Simulation summary

According to SevenNet-l3i5 (machine-learned potential), tetragonal AlAg₄ (No. 87) has a lowest zone-centre optic mode frequency (negative when imaginary) of 66.49 cm-1.
According to r²SCAN, tetragonal Co₃Cr (No. 139) (remark: doubtful) has a lowest zone-centre optic mode frequency (negative when imaginary) of 213.9 cm-1.
According to GGA-PBEsol, rhombohedral RhLa₂Se (No. 166) has a lowest zone-centre optic mode frequency (negative when imaginary) of 76.44 cm-1.
According to GGA-PBEsol, rhombohedral BiY₄Mg₃ (No. 166) has a lowest zone-centre optic mode frequency (negative when imaginary) of 64.37 cm-1.
At the SevenNet-0 (machine-learned potential) level, rhombohedral AlCu₃Ag₄ (No. 160) shows a lowest zone-centre optic mode frequency (negative when imaginary) of 25.66 cm-1.
At the MEAM (force field) level, MnFe3 (I4/mmm) shows a lowest zone-centre optic mode frequency (negative when imaginary) of 158.2 cm-1.
According to PET-MAD-S 1.6 (machine-learned potential), tetragonal BSi₂As (No. 122) has a lowest zone-centre optic mode frequency (negative when imaginary) of 156.3 cm-1.
According to rVV10, trigonal CoTeS (No. 156) has a lowest zone-centre optic mode frequency (negative when imaginary) of 136.4 cm-1.